DFT results

Q: What does r2SCAN give for an O atom (bonded to 1 In and 2 Ga; 3.45 Å from the defect) at an O vacancy holding one H (charge +1; as H on metal; the missing O was bonded to 2 In, 1 Ga and 1 Zn; nearest metals Ga at 1.8 Å, In at 2.2 Å, In at 2.6 Å, Zn at 3.6 Å and Zn at 3.7 Å) in low-density amorphous InGaZnO<sub>4</sub> (5.53 g/cm³) (remark: not checked against measurements; a learned potential made the glass; includes a lasting rearrangement of the glass; without the cell's charged background, about 0.2 eV higher per unit of positive charge; with the core hole its sign may differ)?
A: The initial-state O 1s core-level shift (CLS) from the mean O binding energy in the defect-free film is 0.10 eV and the initial-state O 1s core-level shift (CLS) from the same atom's binding energy in the pristine structure is -0.27 eV.